- Ca₂MnHfO₆ [P2₁/c, No. 14]: r2SCAN+U electron DOS mass mde 1.8 mₑ, effective density of states at the conduction band edge at room temperature 6.1e+19 per cm³, energy offset of the next same-spin conduction band 0.04 eV, hole mass 6.7 mₑ, effective hole mass for density of states calculations 21 mₑ, effective valence band density of states (300 K) 2.4e+21 per cm³